Within rev-vdW-DF2, In4C2Ge (R3m) (P = 8 GPa) (remark: doubtful: the average over energy may be far from the value at the Fermi level itself, and can even change the other way) is found to have a near-Fermi-level density of states (DOS, window half-width ≈ 0.2 eV) of 0.341 states/eV per atom.